We ran r2SCAN shifted to the HSE06 gap with spin–orbit coupling on Bi₃InSe₆ in R3m, no. 160 and found that its refractive index at 589 nm (across c) is 5.13 and its refractive index at 589 nm (along c) is 5.24.
When C₈H₁₆N₆O₆S₂ in P1̄, no. 2 is calculated with r2SCAN+rVV10 shifted to the HSE06 gap, the refractive index at 589 nm (at 42° from b) is 1.55, the refractive index at 589 nm (at 33° from a) is 1.77 and the refractive index at 589 nm (at 34° from c) is 1.81.
We ran r2SCAN+U shifted to the HSE06 gap on Ba₃UZr₂O₉ in P3̄m1, no. 164 and found that its refractive index at 589 nm (across c) is 2.13 and its refractive index at 589 nm (along c) is 2.16.
When CaCdAsH in R-3m is calculated with r2SCAN shifted to the HSE06 gap, the refractive index at 589 nm (across c) is 3.55 and the refractive index at 589 nm (along c) is 3.00.